Crystal, Symmetry, Method, Result
FeMnF5, C2221, r2SCAN+U, ρ_calc 3.93 g/cm³; decomposition energy (negative if stable) 8 meV atom⁻¹
SiPN3, C2/c, r2SCAN meta-GGA, ρ_calc 4.00 g/cm³; decomposition energy (negative if stable) 104 meV atom⁻¹; cohesive energy 5.20 eV per atom
Al4Mg2Te3S5, P1, r2SCAN meta-GGA, ρ_calc 3.18 g/cm³; cohesive energy 3.92 eV per atom
Ag2Ca3LiAs3, Amm2, DFT (PBE), ρ_calc 4.89 g/cm³; decomposition energy (negative if stable) -10 meV atom⁻¹; cohesive energy 3.26 eV per atom